{"formula": "Zr4GaC2As", "sg": "P-6m2", "xc": "r2SCAN meta-GGA", "electrons per atom (filled shells, Zr 4d)": 2.9, "electrons per atom (filled shells, Ga 4s)": 1.3, "band centre from the Fermi level (filled shells, Ga 4s) [eV]": -5.70, "electrons per atom (filled shells, Ga 4p)": 2.2, "band centre from the Fermi level (filled shells, Ga 4p) [eV]": -1.70, "electrons per atom (filled shells, C 2p)": 3.3}
{"formula": "orthorhombic SrB2Se6", "sg": "Cmce, orthorhombic", "xc": "r²SCAN+rVV10", "electrons per atom (filled shells, B 2p)": 2.3, "electrons per atom (filled shells, Se 4p)": 4.3, "band centre from the valence band top (filled shells, Se 4p) [eV]": -3.09}
{"formula": "C3H10Cl2N2O4", "sg": "P-1", "xc": "r²SCAN+rVV10", "electrons per atom (filled shells, C 2p)": 3.0, "band centre from the valence band top (filled shells, C 2p) [eV]": -4.57, "electrons per atom (filled shells, H 1s)": 0.6, "band centre from the valence band top (filled shells, H 1s) [eV]": -5.23, "electrons per atom (filled shells, O 2p)": 4.7, "band centre from the valence band top (filled shells, O 2p) [eV]": -2.62}
{"formula": "monoclinic MgGeF6·6H2O", "sg": "P21/c, monoclinic", "xc": "r²SCAN+rVV10", "electrons per atom (filled shells, Ge 4s)": 0.5, "band centre from the valence band top (filled shells, Ge 4s) [eV]": -7.77, "electrons per atom (filled shells, Ge 4p)": 0.7, "band centre from the valence band top (filled shells, Ge 4p) [eV]": -4.76, "electrons per atom (filled shells, O 2p)": 5.1, "band centre from the valence band top (filled shells, O 2p) [eV]": -2.75}